Calculated properties

HSE06 gives W on the Hf site next to Ba on the Hf site (WHf–BaHf) in monoclinic hafnium(IV) oxide [P21/c, no. 14] (charge -1, spin 1/2, about C1 symmetry, nucleus: Ba with 8 O at 2.36 to 3.36 Å, part of the defect, 3.69 Å from the atom with the most spin) (remark: the isotropic part lacks core polarization) a principal ¹³⁷Ba hyperfine value (smallest in size) of -1.65 MHz, a principal ¹³⁷Ba hyperfine value (middle in size) of -2.12 MHz and a principal ¹³⁷Ba hyperfine value (largest in size) of -4.43 MHz.